{"formula": "InLaMg₂Si", "sg": "I4mm", "xc": "HSE", "computed VBM–CBM gap [eV]": 0.00}
{"formula": "ordered SnS₁.₅Se₀.₅", "sg": "Cm", "case": "two-dimensional crystal, 1-layer", "xc": "r2SCAN+D3(BJ)", "remark": "doubtful", "IP [eV]": 6.74}
{"formula": "MoTa₃C₄", "sg": "Pm-3m", "xc": "HSE", "remark": "doubtful: it includes the strain energy of another functional's geometry", "ΔE_mix vs. Fm-3m TaC and Fm-3m MoC [meV atom⁻¹]": 13.96}
{"formula": "CaGe₂", "sg": "P-3m1", "case": "Y dopant on a Ca site (7-fold site), 1-in-12 replacement", "xc": "GGA-PBEsol", "substitution energy E_sub [eV]": 0.10}
{"formula": "Ag₃Au₂Y₃", "sg": "P-62m", "xc": "HSE", "computed VBM–CBM gap [eV]": 0.00}
{"formula": "TiHfGe(001) surface", "sg": "I4/mmm", "case": "22.1 Å thick", "xc": "r²SCAN", "mean nearest-neighbour (NN) spacing [angstrom]": 2.711, "z_max − z_min of the slab's atomic positions [angstrom]": 19.57, "minimum interatomic distance [angstrom]": 2.673}
{"formula": "Al₂PdPtLa(100) surface", "sg": "P4/nmm", "case": "6.5 Å thick", "xc": "r²SCAN", "mean nearest-neighbour (NN) spacing [angstrom]": 2.603, "z_max − z_min of the slab's atomic positions [angstrom]": 4.722, "minimum interatomic distance [angstrom]": 2.422}
{"formula": "Al3InSe4", "sg": "Cm", "xc": "HSE06+D3(BJ)", "computed VBM–CBM gap [eV]": 1.86}
{"formula": "Pt₃TaMg₂(110) surface", "sg": "P4/mmm", "case": "8.1 Å thick", "xc": "GGA-PBEsol", "work function φ [eV]": 4.49}
{"formula": "TlCu3Se2", "sg": "C2/m", "xc": "MACE-MPA-0 (machine-learned potential)", "formation enthalpy [eV atom⁻¹]": -0.20}
{"formula": "RhBaGe₃(100) surface", "sg": "I4mm", "case": "9.0 Å thick", "xc": "DFT-LDA", "N(E) within ~0.2 eV of E_F [states/eV per atom]": 0.641}
{"formula": "Hg₂CdSSe₂", "sg": "Cmc2₁", "xc": "GGA-PBEsol", "lattice parameter a [angstrom]": 12.81, "unit cell dimension b [angstrom]": 7.396, "cell length c [angstrom]": 6.982, "calculated density [g/cm³]": 7.066, "mean nearest-neighbour (NN) spacing [angstrom]": 2.575, "mean interatomic distance between cadmium and its 4 nearest neighbouring atoms [angstrom]": 2.587}
{"formula": "Ta₂CuO₆(100) surface", "sg": "P-1", "case": "3.6 Å thick", "xc": "GGA-PBEsol", "remark": "not the ground state", "IP [eV]": 5.81}
{"formula": "IrLaCaSr₂", "sg": "P4/mmm", "case": "neutral Sr vacancy, 30-atom supercell, referenced to the pure elements", "xc": "HSE", "remark": "doubtful: it includes the strain energy of another functional's geometry", "formation enthalpy [eV]": 1.29}
{"formula": "Zr2TaMoC4", "sg": "P1", "case": "Nb substituting for Ta, 1 in 4", "xc": "HSE", "remark": "doubtful: the cells may differ in a second way, such as a distortion that only some of them made, so their differences needn't come from the stated change", "substitution energy E_sub [eV]": 0.05}
{"formula": "RuWO5", "sg": "Pmma", "case": "(100) surface, 5.8 Å film", "xc": "rev-vdW-DF2", "work function φ [eV]": 5.05}
{"formula": "hexagonal GaInO₃", "case": "Te dopant on an In site, 1-in-6 replacement", "xc": "vdW-DF2", "computed largest E_g near the Fermi energy [eV]": 1.373, "computed energy of the lowest unoccupied state relative to the highest occupied state [eV]": 0.000, "experimental value": "undoped GaInO3 (β-Ga2O3 type, C2/m): band gap = 3.3 eV (approximate)"}
{"formula": "SrMg2Pd", "sg": "Cmcm", "case": "neutral Mg vacancy, 32-atom cell", "xc": "HSE", "N(E) within ~0.4 eV of E_F [states/eV per atom]": 0.463}
{"formula": "Sn₃ScMg₂(100) surface", "sg": "Cmmm", "case": "9.0 Å thick", "xc": "GGA-PBEsol", "computed VBM–CBM gap [eV]": 0.00}
{"formula": "PdCuTa₃", "sg": "Fmm2", "xc": "EAM (force field)", "ΔE_mix vs. I4/mmm Ta₃Pd₂ and I4/mmm Ta₃Cu₂ [meV atom⁻¹]": -4.982}
{"formula": "NiLaSb(11-20) surface", "sg": "P6₃/mmc", "case": "8.7 Å thick", "xc": "r²SCAN", "conduction band minimum below the vacuum level [eV]": 3.61}
{"formula": "OsBaO₃", "sg": "Pm-3m", "xc": "HISS", "maximum site-projected spin moment [μB]": 1.206}
{"formula": "AlSeO₄F", "sg": "P-1", "case": "neutral O interstitial, periodic cell with 28 atoms", "xc": "GGA-PBEsol", "computed largest E_g near the Fermi energy [eV]": 2.477, "computed energy of the lowest unoccupied state relative to the highest occupied state [eV]": 2.477}
{"formula": "AlNi₂Mg(110) surface", "sg": "Fm-3m", "case": "6.2 Å thick", "xc": "mBEEF", "work function φ [eV]": 4.50}
{"formula": "WCrFeAl", "sg": "F-43m", "case": "Ge substituting for Al, 1 in 8", "xc": "PET-OMat-S (machine-learned potential)", "substitution energy E_sub [eV]": 0.50}
{"formula": "NiPt₉Si₅", "sg": "I-4m2", "case": "neutral Pt vacancy (site 1 of 5), 30-atom supercell, referenced to the pure elements", "xc": "GGA-PBEsol", "formation enthalpy [eV]": 1.64}
{"formula": "FeNaGe₂O₆(001) surface", "sg": "C2/c", "case": "7.9 Å thick", "xc": "HSE", "remark": "not the ground state", "magnetic moment per atom [μB/atom]": 0.50}
{"formula": "AlYCO(11-20) surface", "sg": "R-3m", "case": "6.9 Å thick", "xc": "r2SCAN+D3(BJ)-ATM", "conduction band minimum below the vacuum level [eV]": 1.83}
{"formula": "CdPb₅S₃Se₃", "sg": "Pmm2", "xc": "r²SCAN", "lattice parameter a [angstrom]": 4.219, "unit cell dimension b [angstrom]": 6.036, "cell length c [angstrom]": 12.71}
{"formula": "SrAu2ZnGa", "sg": "F222", "xc": "MGGAC", "N(E) within ~0.4 eV of E_F [states/eV per atom]": 0.438}
{"formula": "Co₃Rh(0001) surface", "sg": "P6₃/mmc", "case": "6.1 Å thick", "xc": "HSE", "remark": "doubtful: the cells may be in different spin or electronic states, so their differences needn't come from the stated change", "magnetic moment per atom [μB/atom]": 1.80}
{"formula": "hexagonal MoSi₂", "case": "Sn dopant on a Si site, dopant: Sn, 2.78%", "xc": "HISS", "computed largest E_g near the Fermi energy [eV]": 0.637, "computed energy of the lowest unoccupied state relative to the highest occupied state [eV]": 0.637}